Computed values

| Formula | Theory | Band offset VBM(CaMoO₄) − VBM(Zr₃GeO₈) [eV] | Band offset CBM(CaMoO₄) − CBM(Zr₃GeO₈) [eV] |
|---|---|---|---|
| tetragonal calcium molybdate (112) deposited on tetragonal Zr₃GeO₈(001), coincidence cell 2 | r²SCAN+rVV10 with HSE06 band edges | -0.335 | -1.23 |